First-principles data

Compound  Symmetry  Case  Functional  Energy of the lowest unoccupied d state above the CBM (G0W0 from r2SCAN) [eV]
rhombohedral FeVF₆  R3̄  start: r²SCAN  spin-polarised G0W0 from r2SCAN  0.00
Cs₂KFeF₆ double perovskite  -  start: r²SCAN  spin-polarised G0W0 from r2SCAN  0.00
tetragonal SrCaFe₂O₄  I4/mmm  start: r²SCAN  spin-polarised G0W0 from r2SCAN  1.07
orthorhombic Sr₂FeO₃  Immm  start: r²SCAN  spin-polarised G0W0 from r2SCAN  1.07